Simulation summary

clean (100)-oriented TiN surface, reaction RuO4 → RuO3* + O* at a full inhibitor layer of acetic acid (bound by AcOH → C2H3O2* + ½ H2; 5.6 per nm²), less one molecule per cell,, supercell area of 1.78 nm²; optB88-vdW//r2SCAN+rVV10 (remark: not checked against measurements; an unconfirmed saddle; its electronic state is in doubt); transition-state energy referenced to the reactants at infinite separation -4.05 eV; surface reaction barrier starting from the adsorbed state 0.65 eV; transition-state energy difference between the inhibited and uninhibited surfaces (inhibited − uninhibited, each at its best site) 2.01 eV
amorphous HfO$_{2}$ with 6.7 OH per 100 Å² of surface, reaction O-H* + Y(MeCp)3 → O-Y(MeCp)2* + MeCpH (Y(MeCp)3 = tris(methylcyclopentadienyl)yttrium) at a full inhibitor layer of butanethiol (bound by BuSH + OH* → C4H9S* + H2O; 3.3 per nm²), less one molecule per cell,, 10 Pa gas pressure, 1.19 nm² cell; transition-state theory on ωB97M-V//r2SCAN+rVV10 (remark: not checked against measurements; one patch of a glass that a learned potential made; the separated products may be too high; with estimated vibrations); activation energy from the local Arrhenius slope for gaseous product desorption at 250 °C 0.92 eV; log10 k$_{des}$ (k$_{des}$ in s⁻¹) for the gaseous product at 250 °C 8.2
dried amorphous SiO2, with strained, exposed Si and 1.4 free OH per nm², reaction Ru(EtCp)2 → RuC14H17* + H* (Ru(EtCp)2 = bis(ethylcyclopentadienyl)ruthenium) at a full inhibitor layer of aniline (bound by aniline → C6H6N* + H*; 1.4 per nm²), less one molecule per cell,, 1.45 nm² cell, gas at 10 Pa; transition-state theory on r2SCAN+rVV10 (remark: not checked against measurements; an unconfirmed saddle; one patch of a glass that a learned potential made; the slab has a lower form; with estimated vibrations); decadic logarithm of the reverse reaction rate constant, k in s⁻¹, at 250 °C -3.5; log10 of the probability of reaction per gas-surface collision at 250 °C -4.4